According to r²SCAN+rVV10, a bilayer with TeO2 on top of BiITe has an interface dipole (ID) of -0.021 eV. According to r²SCAN+rVV10 and r²SCAN, ZnGa2TeSe3 (space group P1) has an effective mass of the hole polaron of 0.46 m0.